Computed values

- Al6Co6VNb4TaLi6 [#1]: r2SCAN mass per unit volume 6.094 g/cm^3, average nearest-neighbor distance 2.476 Å, unit-cell parameter a 7.279 Å, lattice parameter b 7.290 Å, c-axis length 7.293 Å, mean interatomic distance between tantalum and its 14 nearest neighbouring atoms 2.754 Å
- BiSn3In3Cu4Sb [#6]: r2SCAN mass per unit volume 7.976 g/cm^3, average nearest-neighbor distance 2.738 Å, unit-cell parameter a 7.793 Å, lattice parameter b 4.511 Å, c-axis length 15.43 Å, interaxial angle β in the conventional cell 99.33 deg
- Lu4Te2SeS [P2/m]: r2SCAN mass per unit volume 9.242 g/cm^3, average nearest-neighbor distance 2.765 Å, unit-cell parameter a 7.052 Å, lattice parameter b 4.014 Å, c-axis length 7.147 Å, interaxial angle β in the conventional cell 108.8 deg
- TeSO4 [#46]: HSE06 mass per unit volume 4.056 g/cm^3, average nearest-neighbor distance 1.645 Å, unit-cell parameter a 6.547 Å, lattice parameter b 12.36 Å, c-axis length 4.526 Å, mean interatomic distance between sulfur and its 3 nearest neighbouring atoms 1.533 Å